Computed values

* TaO2 (P21/c), (010) face, 9.6 Å film: optB88-vdW (remark: doubtful: it includes the strain energy of another functional's geometry) surface energy 1.54 J/m²
* D022 NbAl3, point defect Cd_{Nb}, 20% Cd: SCAN+rVV10 density of states within about 0.4 eV of the Fermi level 0.326 states/eV per atom
* MgZr3Ti2 (P4/mmm), point defect In_{Mg}, 1 in 4: r2SCAN lattice constant a 3.052 Å, lattice constant c 13.60 Å, mean distance from the doped site to its 12 nearest neighbours 3.235 Å, change in volume per atom -0.716 %
* Nb14MoRh (P4/mmm), point defect Zr_{Nb} (site 1 of 5), 1 in 28: r²SCAN+SOC (remark: doubtful: it includes the strain energy of another functional's geometry) substitution energy 0.46 eV
* YCuBC (P4/nmm), (100) surface, 7.1 Å film: HSE06 work function 3.24 eV
* Mg4BeZnS4Se2 (Amm2): r2SCAN electron effective mass 0.39 electron masses
* Au4In2SnSb (Pmm2): r2SCAN density of states within about 0.4 eV of the Fermi level 0.363 states/eV per atom
* BaSr7Pb2Te10 (Amm2): r2SCAN formation energy -1.74 eV per atom
* TiTa2Nb6 (C2/m), point defect V_{Ta}^×, 36-atom cell, from the pure elements: HSE06 (remark: doubtful: it includes the strain energy of another functional's geometry) formation energy 3.05 eV
* andalusite (Al2SiO5), point defect Hg_{Al} (5-fold site), 1 in 8: r2SCAN substitution energy 9.97 eV
* SrCuGe (P213): PET-MAD-S 1.6 (machine-learned potential) volume 23.1 Å³ per atom
* Ag4TeSe2S3 (C2/m): LAK formation energy -0.06 eV per atom
* CdSnBi2 (I-42d): r²SCAN+SOC calculated band gap 0.00 eV
* RhCu5 (P4/mmm), (110) surface, 11.0 Å film: r²SCAN+SOC work function 4.73 eV
* Cd7S4Se3 (R3m), neutral Cd vacancy (site 3 of 7), 42-atom cell, from the pure elements: HSE06 (remark: doubtful: it includes the strain energy of another functional's geometry) formation energy 5.01 eV
* NbNi2 (I4/mmm), (001) face, 3.9 Å film: HSEsol work function 5.12 eV